Within r²SCAN+rVV10, hexagonal CaAgAs (P-62m) is found to have a heat of formation of -0.90 eV atom⁻¹.

Within PBEsol, a sheet of MoSSe (under +1% of biaxial strain in its plane) (remark: doubtful) is found to have an ionisation energy of 5.32 eV.

Within PBEsol, tetragonal Si2GeC (P-4m2) is found to have a density of states within about 0.4 eV of the Fermi energy of 0.201 states/eV per atom.

Within PBE, monoclinic NaLaZrTiO6 (P2/m) is found to have a D_calc of 5.124 g/cm^3, an average nearest-neighbor distance ⟨dNN⟩ of 2.107 Å, a unit cell dimension a of 5.508 Å, a b of 4.081 Å, a cell length c of 5.723 Å and a β (conventional cell) of 90.34 deg.

Within r2SCAN, a neutral vacancy on the Al sublattice (V_Al) (site 3 of 3) in rhombohedral ordered Al1.5Ga0.5O3 (R3) (calculated in a cell of 40 atoms) is found to have a total magnetic moment per cell of 3 Bohr magnetons and a largest single-site spin moment (m_max) of 0.406 Bohr magnetons.

rhombohedral Pb3Sn2S4Se (R3m) was studied in PBE, where its unit cell dimension a equals 4.232 Å, its cell length c equals 51.91 Å, its D_calc equals 6.596 g/cm^3, its average nearest-neighbor distance ⟨dNN⟩ equals 2.961 Å and its minimum interatomic distance equals 2.913 Å.

Within LDA, hexagonal NbSi2(0001) (slab thickness = 6.6 Å) (remark: doubtful: it includes the strain energy of another functional's geometry) is found to have a specific surface energy of 2.58 J/m2.

Within PBEsol, tetragonal SrMg2Ag (P4/mmm) is found to have a unit cell dimension a of 3.499 Å, a cell length c of 8.292 Å, a D_calc of 3.993 g/cm^3, an average nearest-neighbor distance ⟨dNN⟩ of 3.052 Å and an average distance d_avg from Mg to the 5 nearest atoms of 2.930 Å.

Within PBE, rhombohedral In2CS (R3m) is found to have a bulk elastic modulus of 63 GPa.

B substituting for Si (next to 1 C) in CSi3 (P3m1) (1 in 27) was studied in rev-vdW-DF2 (remark: doubtful: it includes the strain energy of another functional's geometry), where its substitution energy E_sub equals -1.22 eV.

Experimentally, Bi2O2Se (I4/mmm) has an ionisation energy of 5.1 eV (n-type, valence band level). Within PBE, tetragonal Bi2O2Se(1 0 1) (I4/mmm) (slab thickness = 7.5 Å) is found to have an ionisation energy of 4.75 eV.

Within PBE+D3(BJ), a sheet of trigonal ordered GaTe0.5Se0.5 (P3m1) (1L nanosheet) is found to have a cleavage energy Ecl of 0.31 J/m2.

Within PBEsol, rhombohedral FeCoSi4(11-20) (R-3m) (slab thickness = 5.6 Å) (remark: doubtful) is found to have a specific surface energy of 1.86 J/m2.

tetragonal CoCdAs(1 0 0) (P4/nmm) (slab thickness = 6.0 Å) was studied in PBEsol, where its average nearest-neighbor distance ⟨dNN⟩ equals 2.456 Å, its separation of the film's two opposite outermost atomic planes equals 4.452 Å and its minimum interatomic distance equals 2.244 Å.

Within RPBE, a sheet of WMoTe4 (Cm) (2 layers) is found to have a calculated bandgap of 1.04 eV.

monoclinic PbSiCSn (Cm) was studied in SevenNet-0 (machine-learned potential), where its mean atomic volume equals 23.4 Å³ per atom.